{"formula": "O at the asymmetric 61.9° grain boundary (1 -5 5)/(-7 -1 1) (Σ17) in bcc Mo", "case": "lowest arrangement found, 2.82 solute atoms per nm²", "xc": "PBEsol + Landauer transport", "remark": "the same calculation in r2SCAN missed its lab check on pure metals' clean boundaries; the solute changed the boundary's structure; a lower structure may exist", "excess specific resistance relative to the clean boundary [fΩ m²]": 0.186, "specific resistance [fΩ m²]": 1.08, "average probability that an electron coming from the (1 5̄ 5) grain is reflected [%]": 56.3, "average probability that an electron coming from the (7̄ 1̄ 1) grain is reflected [%]": 58.5, "areal Landauer conductance [×10¹⁵ S/m²]": 0.5295}